Computed values

According to LC-ωPBE-D3(BJ)/SMD//B3LYP-D4, the HF-promoted aqueous hydrolysis of Si(OH)3-F at the Si-F bond (explicit solvation by 3 further H2O, 1 mol dm⁻³ etchant, by an associative mechanism) (remark: this method missed its lab check) has a Gibbs energy of activation at 25 °C taken as the largest increase from the reactants or any preceding minimum of 76.3 kJ/mol and a lg(k/s⁻¹) per bond from Eyring theory at 25 °C and c(etchant) = 1 mol/L of -0.6.

According to LC-ωPBE-D3(BJ)/SMD//B3LYP-D4, the aqueous cleavage of the Si-Si bond of Si(OH)3-SiH3 (a cluster model of silicon) by water (helped by NH3) (3 further explicit waters, etchant at 1 mol/L, associative path) (remark: this method missed its lab check) has a Gibbs energy of activation at 25 °C taken as the largest increase from the reactants or any preceding minimum of 66.1 kJ/mol and a lg(k/s⁻¹) per bond from Eyring theory at 25 °C and c(etchant) = 1 mol/L of 1.2.

At the PBE0-D3(BJ)/SMD//B3LYP-D4 level, the aqueous cleavage of the Si-O bond of SiF3-OSi(OH)3 (a cluster model of SiO2) by NH2OH (by its O) (3 further explicit waters, etchant at 1 mol/L, associative path) (remark: this method missed its lab check; a lower path may exist) shows a Gibbs energy of activation at 25 °C taken as the largest increase from the reactants or any preceding minimum of 48.0 kJ/mol and a lg(k/s⁻¹) per bond from Eyring theory at 25 °C and c(etchant) = 1 mol/L of 4.4.

According to r2SCAN-D4/SMD//B3LYP-D4, the aqueous cleavage of the Si-Si bond of Si(SiH3)(NH2)(OH)-SiH3 (a cluster model of silicon with nitrogen) by OH⁻ (explicit solvation by 3 further H2O, 1 mol dm⁻³ etchant, by an associative mechanism) (remark: this method missed its lab check) has a Gibbs energy of activation at 25 °C taken as the largest increase from the reactants or any preceding minimum of 51.6 kJ/mol and a lg(k/s⁻¹) per bond from Eyring theory at 25 °C and c(etchant) = 1 mol/L of 3.7.

At the LC-ωPBE-D3(BJ)/SMD//B3LYP-D4 level, the aqueous cleavage of the Si-O bond of SiF3-OB(OH)3⁻ (a cluster model of borosilicate glass) by HF (3 further explicit waters, etchant at 1 mol/L, associative path) (remark: this method missed its lab check) shows a Gibbs energy of activation at 25 °C taken as the largest increase from the reactants or any preceding minimum of 27.0 kJ/mol and a lg(k/s⁻¹) per bond from Eyring theory at 25 °C and c(etchant) = 1 mol/L of 8.1.

At the ωB97M-V/C-PCM//B3LYP-D4 level, the aqueous cleavage of the Si-Si bond of SiH2(SiH3)-SiH3 (a cluster model of silicon) by H3PO4 (3 further explicit waters, etchant at 1 mol/L, direct path with no adduct) (remark: this method missed its lab check) shows a Gibbs energy of activation at 25 °C taken as the largest increase from the reactants or any preceding minimum of 138.4 kJ/mol and a lg(k/s⁻¹) per bond from Eyring theory at 25 °C and c(etchant) = 1 mol/L of -11.5.

At the ωB97M-V/C-PCM//B3LYP-D4 level, the aqueous cleavage of the Si-Si bond of Si(SiH3)(PH2)(OH)-SiH3 (a cluster model of silicon with phosphorus) by HF2⁻ (3 extra explicit H2O, [etchant] = 1 M, associative alternative to the lowest pathway found) (remark: this method missed its lab check) shows a Gibbs energy of activation at 25 °C taken as the largest increase from the reactants or any preceding minimum of 72.1 kJ/mol.

At the LC-ωPBE-D3(BJ)/SMD//B3LYP-D4 level, OH⁻-mediated Ge–Si bond scission in the SiGe model cluster Ge(SiH3)2F-SiH3 in water (explicit solvation by 3 further H2O, 1 mol dm⁻³ etchant, by an associative mechanism) (remark: this method missed its lab check; ωB97M-V's barriers for Ge and SiGe are far above those from measured etch rates) shows a Gibbs energy of activation at 25 °C taken as the largest increase from the reactants or any preceding minimum of 141.4 kJ/mol and a lg(k/s⁻¹) per bond from Eyring theory at 25 °C and c(etchant) = 1 mol/L of -12.0.